Simulation summary

## RePt4 [I4/m]
r²SCAN results
average volume per atom: 15 A^3/atom

## Pr₇AuV₄O₁₆(AsO₄)₄ [I4̄2m]
r²SCAN results
average volume per atom: 14 A^3/atom